BaMoTeO5F2 (space group #14) was studied in HSE06, where its calculated band-gap energy equals 3.90 eV.
Within r2SCAN+D4, C17H17O2N (space group #2) is found to have an atomic volume of 9.4 Å^3/atom.
Ca3ZnO (110) (space group #221) was studied in r2SCAN, where its WF equals 2.66 eV.
Within r2SCANh, LaBi3Ni4O12 (space group #1) is found to have an atomic volume of 11.3 Å^3/atom.
The (001) surface of SrAg2GeS4 (space group Ama2) was studied in r2SCAN, where its specific surface energy equals 0.32 J/m².
Within r2SCAN, Sm2Ir3Ge5 (space group #72) is found to have an atomic volume of 18.3 Å^3/atom.
Pd2S3 (space group Pmmn) was studied in HSE06, where its calculated band-gap energy equals 1.07 eV.
Within rev-vdW-DF2, sulphotsumoite (Bi3Te2S) is found to have a density of 7.83 g cm⁻³, a ΔE vs. competing phases of 4 meV per atom and a D(E_F) of 0.04 per eV per atom. Experimentally, Bi3Te2S (P-3m1) has a density of 8.13 g/cm³ (sulphotsumoite, calculated from cell, X-ray).
NiAsO3 (11-1) (space group #1) was studied in r2SCAN+U (remark: may be polar), where its specific surface energy equals 0.92 J/m².
Within r2SCAN+rVV10, RbSc2F7 (space group #65) is found to have a bulk modulus of 87 GPa.
Within the RPA on a reaction (on r2SCAN's orbitals), V2H (space group C2/m) is found to have a RPA H2 release energy of 0.80 eV per molecule.
BaHgS2 (space group #26) was studied in r2SCANh, where its formation energy from the elements equals -1.42 eV/atom.